First-principles data

Calculations on indium on the gallium site at the undissociated basal-plane screw dislocation in hexagonal GaN [P63mc] (Burgers vector 1/3⟨11-20⟩, line along ⟨11-20⟩, core structure: shuffle set, in the middle of a six-membered ring, one defect per 12.7 Å of line) with r2SCAN meta-GGA yield a distance between In and its closest neighboring atom at the core, charge 0 of 2.14 Å, a Löwdin charge on In at the dislocation core in charge state 0 of 1.03 e, a distance from the dislocation core center to the most stable site, q = 0 of 1.3 Å and a Voronoi excess volume, before segregation, of its most favourable core site at charge 0 of 2.1 %.